{"formula": "TiVO3", "sg": "R3c", "xc": "AM05", "remark": "not the ground state", "highest spin moment of any atom [Bohr magnetons]": 1.952}